## Pb2FeO2F2 (I4/mmm, tetragonal)
DFT-PBEsol results
transverse wave speed cT in a polycrystalline solid: 2.011 km s⁻¹
θD^el: 272.9 K

## InGaAl2Sb4 (I-4, tetragonal)
DFT-PBEsol results
transverse wave speed cT in a polycrystalline solid: 2.336 km s⁻¹
θD^el: 248.4 K

## Sr9PN5 (Cm)
DFT-PBEsol results
transverse wave speed cT in a polycrystalline solid: 2.058 km s⁻¹
θD^el: 242.3 K

## TiSiO4 (Cmmm)
DFT-PBEsol results
transverse wave speed cT in a polycrystalline solid: 5.929 km s⁻¹
θD^el: 939.4 K

## Ta3GaB3 (Imm2, orthorhombic)
DFT-PBEsol results
transverse wave speed cT in a polycrystalline solid: 2.878 km s⁻¹
θD^el: 415.9 K

## Ag2Au2Sn (Cm, monoclinic)
MACE-MPA-0 (machine-learned potential) results
transverse wave speed cT in a polycrystalline solid: 1.061 km s⁻¹
θD^el: 133.9 K

## CdGaAlSSe3 (P1, triclinic)
HSE12 results
transverse wave speed cT in a polycrystalline solid: 2.203 km s⁻¹
θD^el: 248.2 K

## CoPd8 (I4/mmm)
DFT-r2SCAN results
transverse wave speed cT in a polycrystalline solid: 2.319 km s⁻¹
θD^el: 317.2 K

## BeZn3Hg2S5Se (Cm, monoclinic)
DFT-PBEsol results
transverse wave speed cT in a polycrystalline solid: 2.184 km s⁻¹
θD^el: 265.8 K

## SrCdSn2O6 (R3)
PET-OMAD-S (machine-learned potential) results
transverse wave speed cT in a polycrystalline solid: 2.614 km s⁻¹
θD^el: 364.4 K

## IrPS (Pmn21, orthorhombic)
DFT-PBEsol results
transverse wave speed cT in a polycrystalline solid: 3.550 km s⁻¹
θD^el: 472.2 K

## Mg4CdSSe4 (Imm2, orthorhombic)
DFT-r2SCAN results
transverse wave speed cT in a polycrystalline solid: 2.239 km s⁻¹
θD^el: 253.1 K

## Co2SbAsS2 (P21)
PET-OMat-S+D3(BJ) (machine-learned potential) results
transverse wave speed cT in a polycrystalline solid: 3.700 km s⁻¹
θD^el: 493.7 K

## CsHSe3 (P21, monoclinic)
DFT-PBEsol results
transverse wave speed cT in a polycrystalline solid: 1.068 km s⁻¹
θD^el: 114.3 K

## Y2ScInN4 (Cmmm)
DFT-PBEsol results
transverse wave speed cT in a polycrystalline solid: 4.336 km s⁻¹
θD^el: 605.3 K

## Y2ScGaN4 (Pmmm, orthorhombic)
DFT-PBEsol results
transverse wave speed cT in a polycrystalline solid: 4.363 km s⁻¹
θD^el: 619.4 K

## BaCaNb2B8 (Immm, orthorhombic)
PET-MAD-S 1.6 (machine-learned potential) results
transverse wave speed cT in a polycrystalline solid: 5.198 km s⁻¹
θD^el: 760.1 K

## MgZnSi2P4 (Cm, monoclinic)
DFT-PBEsol results
transverse wave speed cT in a polycrystalline solid: 3.676 km s⁻¹
θD^el: 451.6 K

## Zr2NiSb (Amm2)
DFT-PBEsol results
transverse wave speed cT in a polycrystalline solid: 2.763 km s⁻¹
θD^el: 343.2 K

## Co3PdNi8 (C2/m, monoclinic)
EAM (force field) results
transverse wave speed cT in a polycrystalline solid: 2.799 km s⁻¹
θD^el: 415.5 K

## In2GaAl2As5 (I-4m2, tetragonal)
DFT-r2SCAN results
transverse wave speed cT in a polycrystalline solid: 2.800 km s⁻¹
θD^el: 317.2 K

## Pd6FeCoAg4 (I4/mmm)
PET-OMat-S (machine-learned potential) results
remark: not the ground state
transverse wave speed cT in a polycrystalline solid: 2.054 km s⁻¹
θD^el: 275.6 K

## W8Al3Ga (Immm, orthorhombic)
DFT-PBEsol results
transverse wave speed cT in a polycrystalline solid: 2.547 km s⁻¹
θD^el: 341.6 K

## Ga2SeTeS (Cc, monoclinic)
PET-OMat-S (machine-learned potential) results
transverse wave speed cT in a polycrystalline solid: 2.025 km s⁻¹
θD^el: 221.0 K